{"compound": "MoO2I(ads) → MoO2(ads) + I(ads) on the Mo(110) surface", "method": "RPBE//rev-vdW-DF2", "remark": "this method puts whole depositions too far uphill; a bond is so stretched that an adsorbate may be little more than its pieces", "reaction energy (each species adsorbed separately) [eV]": -0.21}
{"compound": "elementary step *RuO(Me-amd) → *Ru(Me-amd) + *O over Ru(10-15)", "system": "Me-amd: N,N'-dimethylacetamidinate", "method": "optB88-vdW//rev-vdW-DF2", "remark": "this method puts whole depositions too far uphill", "reaction energy (each species adsorbed separately) [eV]": -0.25}
{"compound": "amorphous SiO2 with 4.1 OH/nm²", "system": "reaction O-H* + RuO4 → O-RuO3(OH)* at a full inhibitor layer of 1,2,4-triazole (bound by triazole + OH* → C2H2N3* + H2O; 3.4 per nm²), 1.45 nm² supercell", "method": "optB88-vdW//r²SCAN+rVV10", "remark": "not checked against measurements; one patch of a glass that a learned potential made; the slab has a lower form", "reaction energy (from the separated reactants to the adsorbed products) [eV]": 1.20}
{"compound": "otherwise H-covered Si(001)-2×1, strained by −3.0% in its plane", "system": "reaction Cl* + H* → HCl(g) (recombinative desorption) at neighbouring atoms of two dimers in one row (Si-Cl and Si-H), 2.22 nm² cell", "method": "RPBE//r²SCAN+rVV10", "remark": "not checked against measurements; a state with two lone dangling bonds may have a lower, spin-polarized form", "reaction energy (to the separated products) [eV]": 2.78, "reaction energy (to the adsorbed products, before desorption) [eV]": 2.80, "desorption energy of the gaseous product [eV]": -0.02}
{"compound": "bare tungsten(110)", "system": "reaction Hf(NEtMe)4 → C12H31HfN4* + H* (by C-H scission; Hf(NEtMe)4 = tetrakis(ethylmethylamido)hafnium) at a full inhibitor layer of aniline (bound by aniline → C6H6N* + ½ H2; 2.0 per nm²), 1.48 nm² supercell", "method": "r²SCAN+rVV10", "remark": "not checked against measurements", "reaction energy (from the separated reactants to the adsorbed products) [eV]": -1.44}
{"compound": "reaction Si(CH3)(N(C(CH3)(NCH(CH3)2))(CH(CH3)2))* → SiN(C(CH3)(NCH(CH3)2))(CH(CH3)2)* + CH3* on Cu(111)", "method": "rev-vdW-DF2", "remark": "not checked against measurements", "reaction energy (each species adsorbed separately) [eV]": 0.67}
{"compound": "NHNH(ads) → NHN(ads) + H(ads) on the Rh(111) surface", "method": "r²SCAN+rVV10//rev-vdW-DF2", "remark": "not checked against measurements; the slab's lower magnetic state isn't used", "reaction energy (each species adsorbed separately) [eV]": -0.21}
{"compound": "P2* dissociation to 2 P* on Ir(211)", "method": "RPBE//rev-vdW-DF2", "remark": "not checked against measurements; a pose with a barely broken bond is lower", "reaction energy (each species adsorbed separately) [eV]": -1.46}